FeB [Cmcm], at 600 K by r²SCAN (remark: metallic, and in good metals electrons carry most of the heat; the lattice part leaves out scattering by electrons, so may be too high) -> phonon thermal conductivity (κ_ph) 26 W/m·K, isotopically pure lattice thermal conductivity 26 W/m·K, polycrystalline lattice thermal conductivity (100 nm grain size) 17 W/m·K, lattice component of thermal diffusivity 5.5 mm²/s, constant-volume heat capacity 4.67 MJ/(m³ K), heat-capacity-weighted phonon–phonon linewidth in per cent of frequency 1.6
monoclinic Ba2Zr3O8 [C2/m, monoclinic], at 300 K by r²SCAN -> phonon thermal conductivity (κ_ph) 4.7 W/m·K, isotopically pure lattice thermal conductivity 4.7 W/m·K, polycrystalline lattice thermal conductivity (100 nm grain size) 3.1 W/m·K, lattice component of thermal diffusivity 2.4 mm²/s, constant-volume heat capacity 2.00 MJ/(m³ K), heat-capacity-weighted phonon–phonon linewidth in per cent of frequency 2.6
orthorhombic RbCuThS3 [Cmcm, orthorhombic], at 300 K by r2SCAN+rVV10 -> phonon thermal conductivity (κ_ph) 1.8 W/m·K, isotopically pure lattice thermal conductivity 1.9 W/m·K, polycrystalline lattice thermal conductivity (100 nm grain size) 1.4 W/m·K, lattice component of thermal diffusivity 1.2 mm²/s, constant-volume heat capacity 1.51 MJ/(m³ K), heat-capacity-weighted phonon–phonon linewidth in per cent of frequency 2.9
monoclinic Ba2P7Cl [P21/m, monoclinic], at 300 K by r2SCAN+rVV10 -> κ_lat (a axis) 0.51 W/m·K, b-axis lattice thermal conductivity 0.45 W/m·K, lattice thermal conductivity along the c axis 0.57 W/m·K
trigonal ZnCoTeO6 [P-31c, trigonal], at 300 K by r2SCAN+U -> κ_lat (a axis) 7.2 W/m·K, b-axis lattice thermal conductivity 7.2 W/m·K, lattice thermal conductivity along the c axis 4.3 W/m·K
rhombohedral CuInF6 [R-3, rhombohedral], at 300 K by r²SCAN -> κ_lat (a axis) 6.3 W/m·K, b-axis lattice thermal conductivity 6.3 W/m·K, lattice thermal conductivity along the c axis 9.0 W/m·K
triclinic FeIn2TeSe3 [P1, triclinic], at 600 K by r2SCAN+rVV10 -> phonon thermal conductivity (κ_ph) 1.5 W/m·K, isotopically pure lattice thermal conductivity 1.5 W/m·K, polycrystalline lattice thermal conductivity (100 nm grain size) 1.1 W/m·K, lattice component of thermal diffusivity 1.0 mm²/s, constant-volume heat capacity 1.43 MJ/(m³ K), heat-capacity-weighted phonon–phonon linewidth in per cent of frequency 3.1
CaCr2O4 [Pnma], at 600 K by r2SCAN+U -> phonon thermal conductivity (κ_ph) 9.3 W/m·K, isotopically pure lattice thermal conductivity 9.4 W/m·K, polycrystalline lattice thermal conductivity (100 nm grain size) 7.2 W/m·K, lattice component of thermal diffusivity 2.5 mm²/s, constant-volume heat capacity 3.72 MJ/(m³ K), heat-capacity-weighted phonon–phonon linewidth in per cent of frequency 1.6